Calculated properties

KTaO3 with the perovskite structure, (111) film at 0% biaxial strain, space group Pm-3m, pseudocubic axes a ≤ b ≤ c by r2SCAN+rVV10 (remark: not checked against measurements) → unit-cell edge length a 3.982 Å, lattice parameter b 3.982 Å, c 3.982 Å, V_cell/Z 63.14 Å^3, average cation–anion–cation bond angle between linked octahedra 180.0 degrees
perovskite-phase BaTiO3 with Ca occupying 4 of the Ba sites and Hf occupying 4 of the Ti sites in 8 formula units, one quasirandom arrangement, vanishing stress tensor, sp. gr. P1, pseudocubic directions labeled so that a ≤ b ≤ c by r2SCAN+rVV10 (remark: not checked against measurements) → unit-cell edge length a 3.979 Å, lattice parameter b 4.000 Å, c 4.055 Å, V_cell/Z 64.54 Å^3
Li-doped rocksalt ZnO with 8.33% cation substitution and charge-compensating vacancies on 4.17% of the oxygen sites, zero pressure, one Zn44Li4O46 SQS by r2SCAN+rVV10 (remark: not checked against measurements) → unit-cell edge length a 4.246 Å
Ruddlesden-Popper Sr5Ti4O13 with 1 K for Sr and 1 Ta for Ti in 2 formula units, lowest arrangement found, stress-free, space group C2, the ideal Ruddlesden-Popper cell's axes a ≤ b by r2SCAN+rVV10 (remark: not checked against measurements) → unit-cell edge length a 3.892 Å, lattice parameter b 3.893 Å, c 36.350 Å, V_cell/Z 275.37 Å^3, average cation–anion–cation bond angle between linked octahedra 172.3 degrees
ZB Zn0.67Mg0.33O containing silicon dopants on 4.17% of cation sites and compensating cation vacancies at a site fraction of 4.17%, zero pressure, one Zn28Mg16Si2O48 SQS by DFT (PBEsol) (remark: not checked against measurements) → unit-cell edge length a 4.552 Å
zinc blende Al0.67Sc0.33N with Ti on 8.33% of the cation sites and C on 8.33% of the anion sites, stress-free, one quasi-random Al28Sc16Ti4C4N44 cell by DFT-LDA (remark: not checked against measurements) → unit-cell edge length a 4.525 Å
neodymium-doped TiO2 anatase with interstitial hydrogen (1 Nd in place of Ti and 1 H_int in 16 formula units), minimum-energy configuration among those sampled, fully optimized, Pm symmetry, axes as in undistorted anatase, ordered a ≤ b by r2SCAN+rVV10 (remark: not checked against measurements) → unit-cell edge length a 3.780 Å, lattice parameter b 3.793 Å, c 9.933 Å, V_cell/Z 35.60 Å^3, maximum deviation of the cell angles from 90° 0.5 degrees
sphalerite-type Zn0.67Mg0.33O with Se on 8.33% of the anion positions, zero pressure, one Zn32Mg16O44Se4 SQS by DFT (PBEsol) (remark: not checked against measurements) → unit-cell edge length a 4.637 Å
rock-salt MgO with 4 Ga for Mg and 2 Mg vacancies per 16 formula units, zero-stress geometry in C2/m, lowest-energy atomic arrangement found, axes chosen so that apc ≤ bpc ≤ cpc by DFT-LDA (remark: not checked against measurements) → unit-cell edge length a 4.145 Å, lattice parameter b 4.154 Å, c 4.170 Å, V_cell/Z 17.95 Å^3, maximum deviation of the cell angles from 90° 0.1 degrees
polar orthorhombic (Pca21) ZrO2 with Si on 3.12% of the cation sites and Ti on 3.12% of the cation sites, stress-free, one quasi-random Zr30SiTiO64 cell by r2SCAN+rVV10 (remark: not checked against measurements; the polar phase is strongly distorted) → unit-cell edge length a 5.279 Å, lattice constant b 5.062 Å, lattice parameter c 5.074 Å
layered hexagonal (held flat) GaN with Zn on 16.7% of the cation sites and Hf on 16.7% of the cation sites, clamped to the wurtzite phase's (0001) plane at +2% biaxial strain, one quasi-random Ga32Zn8Hf8N48 cell by DFT-LDA (remark: not checked against measurements) → unit-cell edge length a 3.294 Å, lattice parameter c 4.782 Å
Zn/Si co-substituted AlN in the layered hexagonal phase, kept flat, with cation-site fractions of 16.7% and 16.7%, respectively, Al32Zn8Si8N48 SQS supercell, one configuration, coherent with wurtzite (0001) at +1% biaxial strain by r2SCAN+rVV10 (remark: not checked against measurements) → unit-cell edge length a 3.129 Å, lattice parameter c 4.496 Å
rutile TiO2 with 2 Y for Ti and 1 O vacancy in 8 formula units, lowest arrangement found, (110) film clamped to the lattice of MoO2, space group C2, the ideal rutile cell's axes a ≤ b by DFT (PBEsol) (remark: not checked against measurements; the rutile cell is partly reconstructed; functionals give different space groups; for one orientation of the dopants; the film keeps a shear from its dopants' order) → unit-cell edge length a 5.160 Å, lattice parameter b 5.160 Å, c 2.779 Å
zinc blende GaN co-doped with 12.5% Be and 12.5% Ge on the cation sites, zero pressure, one Ga36Be6Ge6N48 SQS by DFT (PBEsol) (remark: not checked against measurements) → unit-cell edge length a 4.428 Å
zinc blende GaN with Sr on 16.7% of the cation sites and Sn on 16.7% of the cation sites, stress-free, one quasi-random Ga32Sr8Sn8N48 cell by DFT-LDA (remark: not checked against measurements) → unit-cell edge length a 4.688 Å
rock-salt GaN co-doped with 16.7 at.% Be and 16.7 at.% Si (cation basis), zero pressure, one Ga32Be8Si8N48 SQS by DFT-LDA (remark: not checked against measurements) → unit-cell edge length a 4.113 Å